Within r²SCAN, Cu2MnSnSe3S (space group Cm) is found to have a hole mass 9° off the c-axis of 0.69 mₑ, a hole mass along the b-axis of 1.4 mₑ and a hole effective mass at 9° from the a* axis of 1.9 mₑ.

Within r2SCAN+rVV10, Sr2Mg2As3 (space group C2/m) is found to have a hole mass along the b-axis of 0.25 mₑ, a hole effective mass mh* at 15° from the (001) normal of 1.1 mₑ and a valence-band hole effective mass at an angle of 15° to a of 3.9 mₑ.

GdZnPO (space group R-3m) was studied in r²SCAN, where its hole effective mass in the ab plane equals 0.38 mₑ and its c-axis hole mass mh,c equals 5.3 mₑ.

Within r²SCAN, RbThReN4 (space group P21/m) is found to have a valence-band hole effective mass at an angle of 2° to a of 3.5 mₑ, a hole mass along the b-axis of 5.3 mₑ and a hole effective mass mh* at 2° from the (001) normal of 39 mₑ.